At the r2SCAN+rVV10 level, cerium-doped ZrO2, antipolar orthorhombic phase (Pbca), dopant concentration 12.5% of cation sites (lattice-matched to the polar phase's (111) plane under 0% biaxial strain, own minimum-energy orientation, cation disorder from a single Zr28Ce4O64 SQS) shows an average Bader charge of Ce of 2.41 e, an average Bader charge of Zr of 2.69 e and an average Bader charge of O of -1.33 e.